DFT results

| Formula | Space group | System | Functional | Result |
|---|---|---|---|---|
| La2BiTe | Pmmm | - | DFT-r2SCAN | mass density 7.167 g/cm3; ⟨d$_{NN}$⟩ 3.288 Å |
| Ir7Ni | Fm-3m | -1.5% uniaxial strain along [110] | DFT-PBEsol | mass density 21.35 g/cm3; ⟨d$_{NN}$⟩ 2.649 Å; d$_{min}$(Ni–first shell) 2.649 Å; maximum first-shell Ni–neighbour separation r$_{max}$ 2.693 Å; mean lateral strain ε$_{lat}$ 0.370 % |
| monoclinic Zr$_{2}$Nb$_{2}$Si$_{3}$ (zirconium niobium silicide) | C2/m, no. 12 | - | DFT-r2SCAN | mass density 5.955 g/cm3; ⟨d$_{NN}$⟩ 2.509 Å; a-axis lattice constant 13.37 Å; lattice constant b 3.705 Å; lattice constant c 5.206 Å; β (conventional cell) 101.9 ° |
| orthorhombic TaWMo$_{4}$RhIr | Pmm2, no. 25 | - | DFT-r2SCAN | mass density 13.89 g/cm3; ⟨d$_{NN}$⟩ 2.558 Å; a-axis lattice constant 4.971 Å; lattice constant b 4.972 Å; lattice constant c 5.048 Å; mean bond length between the Rh site and its 12 nearest neighbours 2.795 Å |
| Cd2HgZnS4 | Pm | - | DFT-r2SCAN | mass density 5.347 g/cm3; ⟨d$_{NN}$⟩ 2.447 Å; a-axis lattice constant 6.675 Å; lattice constant b 4.064 Å; lattice constant c 7.087 Å; β (conventional cell) 90.05 ° |
| orthorhombic Zr-Ni-Al-Ga compound Zr$_{3}$Ni$_{3}$Al$_{2}$Ga | Amm2, no. 38 | - | DFT-PBEsol | mass density 6.842 g/cm3; ⟨d$_{NN}$⟩ 2.553 Å; a-axis lattice constant 3.498 Å; lattice constant b 11.69 Å; lattice constant c 6.805 Å; mean bond length between the Ni site and its 9 nearest neighbours 2.623 Å |
| monoclinic MgGeO$_{2}$ | Cm, no. 8 | - | r2SCAN+rVV10 | mass density 4.091 g/cm3; ⟨d$_{NN}$⟩ 1.918 Å; a-axis lattice constant 14.73 Å; lattice constant b 3.049 Å; lattice constant c 4.661 Å; β (conventional cell) 90.02 ° |
| BaCaCo2O8 | C2 | - | DFT-r2SCAN | mass density 4.272 g/cm3; ⟨d$_{NN}$⟩ 1.814 Å; a-axis lattice constant 6.838 Å; lattice constant b 9.505 Å; lattice constant c 5.376 Å; β (conventional cell) 109.7 ° |